Computed values

With RPBE at r2SCAN's lattice, we obtain for the carbon–tungsten complex (CO–WHf) in monoclinic HfO$_{2}$ (charge 0, at a 3-fold site of O, C1 symmetry) a bond length C-W (at the defect) of 1.787 Å.
Calculations on the carbon–tungsten complex (CO–WIn) in bixbyite In$_{2}$O$_{3}$ (space group Ia$\bar{3}$) (charge +1, C1 symmetry) with PBEsol at r2SCAN's lattice yield a bond length C-W (at the defect) of 1.845 Å.